| Crystal | Theory | E − E_start [eV] |
|---|---|---|
| Si: silicon with 1 P added and 3 Si removed, in charge state −1, structure 76063c | PBEsol | -0.61 |
| HfO2: polar orthorhombic HfO2 with 1 Al added, and 1 Hf and 2 O removed, in charge state +1, structure abaa55 | r2SCAN | -0.25 |